DFT results

crystal; system; functional; remark; result
clean Ru(0001) surface; "C atom (in C14H18Ru; bonded to H and 2 C, and to Ru of the surface; C-C 1.43 to 1.47 Å, C-surface Ru 2.19 Å) of reacted Ru(EtCp)2 (rearranged), coverage = 0.99/nm2"; r2SCAN on r2SCAN+rVV10 geometries; other products may be lower; "Q_Bader of C (ground state) -0.13 e; final-state partial charge on C from Bader analysis, including the charge of the core hole -1.22 e; screening electrons gained by the adsorbate with the core hole (Bader count, which overstates charge transfer) 0.86"
hydroxylated m-ZrO2(-111) slab with 4.5 bridge-bonded OH per nm² of surface; "C atom (bonded to 2 H, O and C; one of 3 alike) of intact adsorbed (3-aminopropyl)triethoxysilane, coverage = 0.75/nm2"; r2SCAN on r2SCAN+rVV10 geometries; a bond of the surface opens; "Q_Bader of C (ground state) 0.58 e; final-state partial charge on C from Bader analysis, including the charge of the core hole -0.56 e; screening electrons gained by the adsorbate with the core hole (Bader count, which overstates charge transfer) 0.08; max–min spread in initial-state C 1s chemical shifts among like atoms 0.33 eV"